crystal	symmetry	system	functional	lowest q = 0 optical phonon frequency ν_opt (minus sign if imaginary) [cm-1]
ScIn2N3	P3m1	-	PBEsol	70.29
BN	P-6m2	-	r2SCAN+rVV10	46.99
GeBiSbTe4	-	sheet, -1% biaxial strain in its plane	PET-OMAD-S (machine-learned potential)	30.70
β-CuPd	-	biaxial ε_∥ = -2%, (001) plane	SevenNet-0 (machine-learned potential)	190.8